First-principles data

Q: What does r2SCAN+rVV10 give for tetragonal HgCdTe2(001) [zincblende (100)] deposited on hexagonal BN(0001)?
A: The work of separation is 0.28 J/m², the shortest interatomic distance across the interface is 3.51 Å and the potential step due to the interface dipole is 0.31 eV.

Q: What does r2SCAN+rVV10 give for tetragonal TaBO4(110) deposited on hexagonal BeO(10-10)?
A: The work of separation is 0.57 J/m², the shortest interatomic distance across the interface is 1.87 Å and the potential step due to the interface dipole is -1.47 eV.

Q: What does r2SCAN+rVV10 give for orthorhombic GeS(001) deposited on orthorhombic MgSiN2(010)?
A: The work of separation is 0.53 J/m², the shortest interatomic distance across the interface is 2.02 Å and the potential step due to the interface dipole is 0.25 eV.

Q: What does r2SCAN+rVV10 give for TiAl(101) bonded to orthorhombic perovskite-structured LaScO3(100) (remark: this method failed a lab check: a work of adhesion's change between two substrates)?
A: The work of separation is 1.74 J/m², the interfacial work of adhesion (bounded above by 2γ of the metal) is 1.74 J/m² and the contact angle is 99 degrees.

Q: What does r2SCAN+rVV10 give for cubic Fe(100) deposited on tetragonal SrS2(112) (remark: this method failed a lab check: work of separation)?
A: The work of separation is 2.38 J/m².

Q: What does r2SCAN+rVV10 give for tetragonal TaRu(101) deposited on orthorhombic Ag2GeO3(011) (remark: this method failed a lab check: work of separation)?
A: The work of separation is 3.30 J/m².

Q: What does r2SCAN+rVV10 give for Pnma BiCuS2(100) on Fm-3m SrF2(111)?
A: The work of separation is 0.40 J/m², the shortest interatomic distance across the interface is 2.61 Å and the potential step due to the interface dipole is 0.65 eV.

Q: What does r2SCAN+rVV10 give for hexagonal WSe2(0001) deposited on cubic MgO(100)?
A: The work of separation is 0.42 J/m², the shortest interatomic distance across the interface is 3.09 Å and the potential step due to the interface dipole is -0.09 eV.

Q: What does r2SCAN+rVV10 give for Na(110) bonded to TiSi2(001) (C54 type)?
A: The work of separation is 0.93 J/m², the interfacial work of adhesion (bounded above by 2γ of the metal) is 0.53 J/m², the contact angle is 0 degrees and the equilibrium interfacial distance d0 is 2.69 Å.

Q: What does r2SCAN+rVV10 give for tetragonal Si3Ge(110) [diamond structure (100)] deposited on cubic Si(100), fit 2?
A: The work of separation is 3.36 J/m², the shortest interatomic distance across the interface is 2.35 Å and the interface dipole barrier is 0.04 eV.

Task: estimate the r2SCAN+rVV10 result for tetragonal CdSnP2(110) deposited on tetragonal AlInAs2(100) [zincblende (110)].
Answer: work of separation 1.75 J/m², shortest interatomic distance across the interface 2.35 Å and interface dipole barrier -0.04 eV

Q: What does r2SCAN+rVV10 give for cubic FeCo(110) deposited on tetragonal Ba2CaWO6(112) (remark: this method failed a lab check: work of separation)?
A: The work of separation is 1.63 J/m².